monoclinic AgCdInSe3 (Cm, No. 8) by r2SCAN + spin-orbit coupling (remark: The undoped crystal's own electrons and holes change the coefficient by 10 μV/K or more up to 10¹⁸ per cm³ at 300 K, up to 10¹⁹ at 600 K and up to 10²⁰ at 900 K, and the second set's often at heavier doping and lower temperature too. Those values, of which some even have their sign reversed, hang on the gap, and on giving electrons and holes the same relaxation time. r2SCAN usually makes a gap too narrow. HSE06 gives these bands a gap of 0.71 eV) -> intrinsic carrier concentration at room temperature 9.4e+16 cm^-3, intrinsic carrier concentration at 600 K 1.8e+18 cm^-3, intrinsic carrier concentration at 900 K 6.5e+18 cm^-3
trigonal AlGeP (P3m1, No. 156) by HSE06 + spin-orbit coupling -> intrinsic carrier concentration at 600 K 4.9e+14 cm^-3, intrinsic carrier concentration at 900 K 4.8e+16 cm^-3
Ba2BiO4 (P1) by HSE06 + spin-orbit coupling -> intrinsic carrier concentration at room temperature 4.4e+14 cm^-3, intrinsic carrier concentration at 600 K 3.5e+17 cm^-3, intrinsic carrier concentration at 900 K 4e+18 cm^-3
monoclinic PtGe2Te2Se2 (C2/m, No. 12) by r2SCAN + spin-orbit coupling (remark: The undoped crystal's own electrons and holes change the coefficient by 10 μV/K or more up to 10¹⁸ per cm³ at 300 K, up to 10¹⁹ at 600 K and up to 10²⁰ at 900 K, and the second set's often at heavier doping and lower temperature too. Those values, of which some even have their sign reversed, hang on the gap, and on giving electrons and holes the same relaxation time. r2SCAN usually makes a gap too narrow. HSE06 gives these bands a gap of 0.40 eV) -> intrinsic carrier concentration at room temperature 4.1e+17 cm^-3, intrinsic carrier concentration at 600 K 7.1e+18 cm^-3, intrinsic carrier concentration at 900 K 3.3e+19 cm^-3
CaAg2F8 (I422) by r2SCAN + spin-orbit coupling -> intrinsic carrier concentration at 900 K 2.3e+16 cm^-3
tetragonal Cu2CdSiSe4 (I-42m, No. 121) by HSE06 + spin-orbit coupling -> intrinsic carrier concentration at 900 K 3.7e+15 cm^-3
cubic GeAs4Se8 (F-43m, No. 216) by r2SCAN + spin-orbit coupling (remark: The undoped crystal's own electrons and holes change the coefficient by 10 μV/K or more up to 10¹⁸ per cm³ at 600 K and up to 10¹⁹ at 900 K, and the second set's often at heavier doping and lower temperature too. Those values, of which some even have their sign reversed, hang on the gap, and on giving electrons and holes the same relaxation time. r2SCAN usually makes a gap too narrow. HSE06 gives these bands a gap of 0.85 eV) -> intrinsic carrier concentration at room temperature 7.4e+14 cm^-3, intrinsic carrier concentration at 600 K 4.5e+17 cm^-3, intrinsic carrier concentration at 900 K 5.3e+18 cm^-3
monoclinic LaCuSnSe3 (P2_1/m, No. 11) by r2SCAN + spin-orbit coupling (remark: The undoped crystal's own electrons and holes change the coefficient by 10 μV/K or more up to 10¹⁸ per cm³ at 900 K, and the second set's often at heavier doping and lower temperature too. Those values hang on the gap, and on giving electrons and holes the same relaxation time. r2SCAN usually makes a gap too narrow) -> intrinsic carrier concentration at 600 K 1.1e+15 cm^-3, intrinsic carrier concentration at 900 K 1.2e+17 cm^-3